Simulation summary

clean Si(100)-p(2×2) buckled-dimer surface after addition of 13.5 F atoms per nm², recoil ejection of F from the surface, outermost F coordinated to 1 Si of the surface, kicked straight out along the normal, lateral cell area 1.18 nm², 0 K | r²SCAN+rVV10 on r²SCAN geometries (remark: the same calculation in r2SCAN missed its lab check on differences between elements' cohesive energies) | unrelaxed removal energy of neutral F (all atoms fixed) 5.81 eV